First-principles data

Within r2SCAN, monoclinic Mg3Se2Te (#8) is found to have an average volume per atom of 28.5 Å3/atom.